{"formula": "(2×1) Si(100) with one hydrogen atom chemisorbed on each atom of the surface dimers", "case": "etch step (*O)(*Si)(*SiH)SiF + HF(g) → (*Si)(*SiH)SiF2···*OH (HF adding across the Si-O back bond; O inserted in one of its back bonds), computational cell spanning 1.18 nm² in the surface plane", "xc": "r2SCAN+rVV10", "ΔE_ZPE, adsorbed reactant to TS [eV]": -0.06, "change in zero-point energy from the separated reactants to the transition state [eV]": 0.01, "zero-point vibrational energy (ZPVE) correction to the pre-reaction adsorption energy [eV]": 0.07, "zero-point energy correction to the reaction energy relative to the separated reactants [eV]": 0.09}
{"formula": "OH-covered amorphous SiO₂ (4.1 nm⁻²)", "case": "etch step (*O)3Si(OH) + COF2(g) → (*O)3SiF + COF(OH)(g) (COF2 replacing OH), one Si at the site coordinated before the step to O at 1.59, 1.61, 1.64 and 1.65 Å, 1.45 nm² simulation cell", "xc": "r2SCAN+rVV10", "remark": "one patch of a glass that a learned potential made; one site of one small amorphous model; the surface is metastable, as it has a lower form", "ZPE(TS) − ZPE(adsorbed state) [eV]": -0.07, "zero-point vibrational energy correction to the TS energy, with separated reactants as the zero of energy [eV]": -0.03, "ΔZPE_ads (before reaction) [eV]": 0.03, "zero-point contribution to the reaction energy with reactants and products both at infinite separation [eV]": 0.02}
{"formula": "H-precovered Si(001)-(2×1), reaction site excepted, with one Ge atom as the nearest non-bonded top-layer neighbour of like type", "case": "reaction SiH2Cl2(g) → SiH2Cl* + Cl* (dissociative adsorption) at the two atoms of one dimer (bare Si and bare Si), cell cross-section 2.36 nm² parallel to the surface", "xc": "r2SCAN+rVV10", "change in activation energy on including ZPE, with the adsorbed state as the initial state [eV]": -0.01, "ZPE correction to the apparent activation barrier, measured from the separated reactants [eV]": 0.00, "zero-point vibrational energy (ZPVE) correction to the adsorption energy of the reactant before it reacts [eV]": 0.01, "ZPE correction to the reaction energy, separated reactants → product [eV]": 0.02}